First-principles data

At the r²SCAN+SOC level, Ta substituting for Hf in HfNi2ZnAl4 (I4/mmm) (1 in 4) (remark: doubtful: it includes the strain energy of another functional's geometry) shows a substitution energy of 0.40 eV.